Simulation summary

DFT (r2SCAN) run on Ag at the coincidence interface of Mo(110) with bcc Ta(110), most stable site, one solute atom per 0.63 nm², matched at 9:8 surface cells, rotated by 19.5°, Ta strained by 1.1% and 1.1% (remark: an idealized interface, with no sites tried inside the Ta; an atom of the conductor has entered the other material) finished: nearest Ta neighbour distance from the Ag solute = 2.71 Å, nearest Mo neighbour distance from the Ag solute = 2.73 Å, Bader partial charge of the Ag impurity atom = -0.97 e, Voronoi cell volume of the Ag solute = 17.0 Å^3